τ7-Fe2Al3Si3(010) slab, Al-terminated, with Fe4Al4Si6 beneath by r2SCAN -> surface energy 1.5 J/m²
ErH3 (erbium trihydride) (space group P-3c1, #165), (10-11) surface, terminated by 2 H, with H and Er beneath by r2SCAN -> surface energy 1.2 J/m²
SrAu2 (space group Imma), (101) surface, ending in 2 Au over Sr by r2SCAN -> surface energy 0.9 J/m²
Pr5Ni6In11(110) slab (space group Cmmm, #65), terminated by a half layer of In, with Pr and Ni beneath by r2SCAN -> surface energy 1.2 J/m²
TiAu4(101) slab (space group I4/m, #87), terminated by a half layer of Ti, with Au beneath by r2SCAN -> surface energy 1.5 J/m²
Sr2FeO3F (space group P4/nmm), (101) surface, ending in half a plane of Fe2O2 over OF by r2SCAN+U -> surface energy 0.8 J/m²
SnV2O6(10-12) slab (space group P-31m, #162), O-terminated, with V, O and O beneath by r2SCAN -> surface energy 0.7 J/m²
WO(PO4) (space group Pna2_1, #33), (010) surface, O2P-terminated, with O beneath by r2SCAN+U -> surface energy 1.1 J/m²
gudmundite (FeSbS), (010) surface, SbS-terminated, with Fe beneath by r2SCAN -> surface energy 1.0 J/m²
Ba4Cu2O7(10-1) slab (space group P2_1/c, #14), Ba-terminated, with O, O and CuO beneath by r2SCAN -> surface energy 0.7 J/m²
2H-copper aluminum oxide(21-30) slab (space group P6_3/mmc, #194), CuO2-terminated, with 2 Al beneath by r2SCAN -> surface energy 1.4 J/m²
ZrNi4Sn(110) slab (space group F-43m, #216), terminated by a half layer of Ni, with ZrNi2Sn beneath by r2SCAN -> surface energy 1.8 J/m²